{"compound": "alpha-GaN", "system": "W_i, charge +2, spin 1, about Cs symmetry, nucleus: Ga with 3 N at 1.87 to 2.09 Å, 1 W at 2.38 Å and 5 Ga at 2.45 to 2.72 Å, part of the defect, 2.38 Å from the atom with the most spin", "method": "DD-PBE0 on HSE06 geometries", "e²qQ/h for ⁶⁹Ga [MHz]": -66.1, "∫(ρ↑ − ρ↓) dV over the atom's Voronoi cell [electrons]": 0.021}
{"compound": "β-Ga2O3", "system": "nearest-neighbor Ca_Ga–Li_Ga pair, charge 0, spin 1/2, on the Ga site with 4 O at a mean 1.84 Å and the Ga site with 6 O at a mean 2.00 Å, about C1 symmetry, nucleus: Ga with 5 O at 1.87 to 2.04 Å, 3.95 Å from the atom with the most spin", "method": "DD-PBE0 on HSE06 geometries", "e²qQ/h for ⁶⁹Ga [MHz]": 28.5, "∫(ρ↑ − ρ↓) dV over the atom's Voronoi cell [electrons]": 0.001}